Simulation summary

strontium carbonate (SrCO₃) (R3m) by HSE06 => calculated smallest direct gap 6.468 eV
TiNbAl₆ (P4/mmm) by LDA => formation enthalpy -0.43 eV/atom
Li₂ThBr₆ (P3̄1m) by r²SCAN+D3(BJ) => calculated smallest direct gap 4.469 eV
Ti₃Ir₂Pt (P4/mmm), +1.2% isotropic strain within the (001) plane by HSE06 (remark: without LO-TO splitting) => ω_max(Γ) 320 cm-1